Simulation summary

r2SCAN+rVV10 gives a single P adatom on W(110) a nearest-neighbour distance to W at the preferred adsorption site of 2.38 angstrom, an adsorption height at the most stable site, measured from the clean surface's topmost atom of 1.71 angstrom, a Bader charge in the most favourable adsorption site of -0.84 e and a magnitude of the adatom's Hirshfeld magnetic moment (spin only) at the lowest-energy site of 0.00 Bohr magnetons.